Computed values

We ran r²SCAN on an H atom (neighbours Zn at 1.64 Å (which has 3 O), Zn at 1.69 Å (3 O); nearest O at 2.43 and 2.52 Å) at interstitial H (charge -1; as H on metal; nearest metals Zn at 1.6 Å, Zn at 1.7 Å, Ga at 2.3 Å, Zn at 2.9 Å and Zn at 3.0 Å) in amorphous mixed oxide of indium, gallium and zinc in the atomic proportions 1:3:6 (remark: such values missed their lab check, which had only other elements; a learned potential made the glass; usually not the lowest form at this charge) and found that its C_Q (e²qQ/h) of ²H is 0.052 MHz and its asymmetry η_Q of the quadrupole coupling tensor is 0.86.
We ran GGA-PBEsol on m-phase HfO2 (P21/c) containing aluminum at 12.5% and tantalum at 12.5% of all cations (unstressed, disorder represented by a single Hf24Al4Ta4O64 quasirandom cell) (remark: not checked against measurements) and found that its one third of the trace of the optical dielectric tensor is 4.96.
When gaseous Zr(NH2)2(NMe2)2 is calculated with PBE0-D3(BJ), the permanent dipole moment is 0.37 D, the E_HOMO is -5.96 eV, the computed E_LUMO − E_HOMO is 5.59 eV, the zero point energy is 554.2 kJ mol⁻¹, the standard absolute molar entropy, 298 K is 523 J/(mol K) and the harmonic vibrational frequency of the most intense IR band is 2964 cm⁻¹.
When pseudomorphic Pd/Ta(100) (3 ML) is calculated with r²SCAN+rVV10, the workfunction is 4.45 eV, the minimum first-layer–substrate Ta distance is 2.68 angstrom, the first-layer Bader charge per atom is -0.68 e, the unsigned Hirshfeld spin moment per atom in the outermost layer is 0.00 μB and the d-band center of the top layer relative to the Fermi level is -1.53 eV.
When interstitial B at the metastable form of the coincidence interface of tetragonal MoSi2(110) with O-terminated α-quartz SiO2(0001) (one impurity atom per 1.59 nm², near-coincidence match of 9:7 surface cells, in-plane rotation 19°, misfit accommodated by straining SiO2 4.4% and 4%) is calculated with r²SCAN (remark: this method missed its lab check; an idealized interface, with no sites tried inside the SiO2; the partner has distorted; the clean interface may be only metastable; the host has moments that may be an artifact; the conductor would break within itself first; the fracture surfaces are metastable; the bare oxygen-rich face may have a lower form), the free-surface minus interface segregation energy per solute atom (Rice-Wang, negative = embrittling), with the solute on the MoSi2 fracture surface is -0.32 eV and the ΔW_sep (solute on the MoSi2 fracture surface) is -0.03 J/m^2.
We ran r²SCAN+rVV10 on a 6-atom Pt cluster on the bare MgO(100) surface (most stable horizontal arrangement) (remark: the program warned about an electronic state; the flat form isn't level) and found that its shortest Pt-Pt distance in the cluster is 2.52 angstrom, its shortest distance to a surface O atom is 2.18 angstrom, its total Bader charge of the cluster is -0.86 e, its cluster net spin magnetic moment from Hirshfeld analysis is 3.8 μB and its cluster–substrate binding energy excluding the relaxation of the detached cluster (positive = bound) is 3.97 eV.
We ran ωB97M-V/C-PCM//B3LYP-D4 on the aqueous cleavage of the Ge-O bond of Ge(OH)3-OH by H3PO4 (3 further explicit waters, etchant at 1 mol/L, associative path) (remark: this method missed its lab check) and found that its free energy of activation ΔG_act (25 °C, max. rise from reactants or any prior minimum) is 25.3 kJ mol⁻¹ and its lg(k/s⁻¹) per bond from Eyring theory at 25 °C and c(etchant) = 1 mol/L is 8.4.
We ran CCSD(T)//PBE0-D3(BJ) on the gas-phase reaction Ru(dmpd)2 → Ru(CH3C(CH2)CHC(CH2)CH2) + CH3C(CH2)CH2C(CH2)CH3 (dmpd: 2,4-dimethylpentadienyl) (remark: not checked against measurements) and found that its molar enthalpy of reaction at 298 K is 428.1 kJ mol⁻¹.
When N-decorated O vacancy near the interface of amorphous Al2O3 on amorphous InGaZnO4 (a-InGaZnO4 side of interface 2, d = 2.5 Å) is calculated with HSE (remark: one site in one model; not checked against measurements), the dissociation energy for release of a free N atom, defect charge q = 0 in both initial and final states is 3.74 eV.
When the gas-phase dissociation SiF2(OSiMe3)⁺ (rearranged) → SiF(OSiMe3) + F⁺ is calculated with ωB97M-V//ωB97X-D3(BJ) (remark: not checked against measurements), the energy of dissociation at 0 K is 16.02 eV.
We ran ωB97M-V/SMD//B3LYP-D4 on the water-induced splitting of the Si–N linkage of SiF3-NH2 (a molecular model of silicon nitride) in aqueous media (associative reaction in pure water with 3 more waters included explicitly) (remark: this method missed its lab check) and found that its ΔG_RC relative to isolated reactants (T = 25 °C) is 21.2 kJ mol⁻¹, its relative Gibbs energy of intermediate 1 (adduct, 25 °C, separated reactants = 0) is 8.8 kJ mol⁻¹, its free energy of intermediate 2 (an adduct) with respect to the isolated reactants at 25 °C is 16.1 kJ mol⁻¹, its relative free energy ΔG of the adduct INT3 at 25 °C with the separated reactants as reference is -45.7 kJ mol⁻¹, its Gibbs free energy of the fourth transition state (Si-N bond cleavage) relative to the separated reactants at 25 °C is -10.4 kJ mol⁻¹ and its Gibbs free energy of the product complex relative to the separated reactants at 25 °C is -79.9 kJ mol⁻¹.
We ran ωB97M-V//ωB97X-D3(BJ) on the gas-phase dissociation AlMe3(CO) → AlMe3 + CO (remark: not checked against measurements) and found that its bond dissociation energy at 0 K is 0.26 eV.
When the reaction O-H* + MoO2Cl2 → O-MoO2Cl* + HCl at a full inhibitor layer of butanethiol (bound by BuSH + OH* → C4H9S* + H2O; 4.1 per nm²), less one molecule per cell, on amorphous WO3, OH coverage 4.1 nm⁻² (native WOx model) (surface cell area 1.46 nm²) is calculated with r²SCAN+rVV10 (remark: one patch of a glass that a learned potential made), the H–Cl distance of the forming or breaking bond in the activated complex is 1.45 angstrom, the Mo–O distance of the forming or breaking bond in the activated complex is 1.96 angstrom, the O–H distance of the forming or breaking bond in the activated complex is 1.30 angstrom and the Mo–Cl distance of the forming or breaking bond in the activated complex is 3.14 angstrom.
We ran transition-state theory on optB88-vdW//r²SCAN+rVV10 on the reaction Mo(CO)6 → Mo(CO)5* + CO at a full inhibitor layer of CF3COOH (bound by CF3COOH + OH* → C2O2F3* + H2O; 3.4 per nm²) on OH-terminated amorphous SiO2 (4.1 OH nm⁻²) (A = 1.45 nm², P = 10 Pa) (remark: not checked against measurements; an unconfirmed saddle; one patch of a glass that a learned potential made; the slab has a lower form; with estimated vibrations) and found that its lg(k/s⁻¹) for the reaction starting from the adsorbed state, 250 °C is -3.2.
When solid Hf(C6H10NO)2(NEt2)2 (C6H10NO has SMILES CN=C(C)C=C(C)[O-]) (molecular crystal, space group C2/c, 2 formula units per primitive cell, hypothetical packing copied from the Zr analogue) is calculated with rev-vdW-DF2, the mean r(Hf–O) is 2.060 angstrom, the mean r(Hf–N) is 2.210 angstrom, the shortest intermolecular carbon–hydrogen contact distance is 2.76 angstrom, the min. intermol. H-H dist. is 2.23 angstrom and the min. intermol. C-C dist. is 3.41 angstrom.
When the reaction MoCp2* + O* → Mo(cyclo[CCHCHCHCH])(Cp)* + OH* on Mo(110) is calculated with r²SCAN+rVV10//rev-vdW-DF2 (remark: this method puts whole depositions too far uphill), the ΔE_r (each adsorbed species calculated separately) is 0.51 eV.